SnSiO4 in P63; SevenNet-0 (machine-learned potential) (remark: doubtful: the cell and its end members may not have kept one structure); excess enthalpy over a mechanical mixture of P6322 SiO₂ and P6322 SnO₂ -3.183 meV per atom